According to r²SCAN+rVV10, InGa3P2Sb2 [Cmm2] has a calculated energy band gap of 0.2 eV.
According to hybrid DFT (HSE06), ZrAg3 [Pm-3m] has a calculated energy band gap of 0.0 eV.
According to hybrid DFT (HSE06), Pt2SnGeSe2 [P21] (-4.5% biaxial strain in the (001) plane, other dimensions held) has a calculated energy band gap of 1.0 eV.
According to r²SCAN+SOC, ZrNi2Si2 [I4/mmm] (+2% biaxial strain in the (100) plane, other dimensions held) has a calculated energy band gap of 0.0 eV.